Q: What does r2SCAN meta-GGA give for CaPdSn [Pnma]?
A: The net spin moment is 0.00 Bohr magnetons per atom.

Q: What does r2SCAN meta-GGA give for monoclinic Ni3Co3Mo [P2_1/m]?
A: The ρ_calc is 9.52 g/cm3, the E_hull (compound itself excluded from the hull) is 34 meV per atom, the atomisation energy per atom is 4.82 eV/atom and the DOS at E_F is 0.71 per eV per atom.

Task: estimate the r2SCAN+U result for monoclinic TiAlGaO5 [P2/c] (without spin polarization).
Answer: ρ_calc 4.34 g/cm3

Q: What does r2SCAN+rVV10 give for tetragonal Be3HgO4 [I-4m2]?
A: The net spin moment is 0.00 Bohr magnetons per atom.

Task: estimate the a test of r2SCAN's magnetic order (no splitting calculated) result for orthorhombic gadolinium scandate (remark: not an altermagnet).
Answer: HSE06 mean altermagnetic band splitting 0.000 eV

Q: What does r2SCAN+rVV10 give for the tetragonal BeMn2Ba2As2Te2(103) surface [P-4m2] (remark: may be polar)?
A: The specific surface energy is 0.81 J/m².

Q: What does r2SCAN meta-GGA give for rhombohedral Rh2RuCo3 [R32]?
A: The ΔH_f is 0.10 eV/atom.

Task: estimate the r2SCAN meta-GGA result for ZrFeSi [P4/nmm].
Answer: ΔH_f -0.70 eV/atom

Q: What does r2SCAN meta-GGA give for LaGaWO6 [P21/c]?
A: The ΔH_f is -2.59 eV/atom.

Q: What does r2SCAN meta-GGA give for monoclinic ZrLa2CaSe6 [P2_1/c]?
A: The volume per atom is 27.6 Å3/atom.

Q: What does r2SCAN meta-GGA give for orthorhombic CsBI4 [Pnma]?
A: The ΔH_f is -0.68 eV/atom.

Q: What does HSE06 hybrid DFT give for tetragonal SnHg2Sc [I4/mmm]?
A: The computed electronic band gap is 0.00 eV.